β-Ga2O3 (space group C2/m) doped with 1.6×10²¹ cm⁻³ Mo (4.17% substitution on the Ga sublattice), periodic array of neutral dopants, site beside 6 O, at the undoped r2SCAN lattice, no spin-orbit coupling
functional: TASK on r2SCAN geometries
remark: not checked against measurements
calculated mean energy of the second-lowest majority-spin Mo d level in the gap (above the valence band edge): 2.91 eV
calculated bottom of the second-lowest majority-spin Mo d level in the gap (above the valence band edge): 2.87 eV
calculated top of the second-lowest majority-spin Mo d level in the gap (above the valence band edge): 2.94 eV
filling of the second-lowest majority-spin Mo d level in the gap: 100 %
share on Mo of the second-lowest majority-spin Mo d level in the gap: 79 %

SnO2:Mo (P42/mnm, 4.17% of the Sn sublattice, [Mo] = 1.1×10²¹ cm⁻³), periodic array of neutral dopants, at the undoped r2SCAN lattice, no spin-orbit coupling
functional: TASK on r2SCAN geometries
remark: not checked against measurements
calculated mean energy of the second-lowest majority-spin Mo d level in the gap (above the valence band edge): 2.53 eV
calculated bottom of the second-lowest majority-spin Mo d level in the gap (above the valence band edge): 2.50 eV
calculated top of the second-lowest majority-spin Mo d level in the gap (above the valence band edge): 2.55 eV
filling of the second-lowest majority-spin Mo d level in the gap: 100 %
share on Mo of the second-lowest majority-spin Mo d level in the gap: 72 %

P42/mnm SnO2 containing 5.7×10²⁰ Mo atoms/cm³ in place of 2.08% of the Sn atoms, periodic array of neutral dopants, at the undoped r2SCAN lattice, no spin-orbit coupling
functional: LAK on r2SCAN geometries
remark: not checked against measurements
calculated mean energy of the second-lowest majority-spin Mo d level in the gap (above the valence band edge): 2.14 eV
calculated bottom of the second-lowest majority-spin Mo d level in the gap (above the valence band edge): 2.14 eV
calculated top of the second-lowest majority-spin Mo d level in the gap (above the valence band edge): 2.14 eV
filling of the second-lowest majority-spin Mo d level in the gap: 97 %
share on Mo of the second-lowest majority-spin Mo d level in the gap: 71 %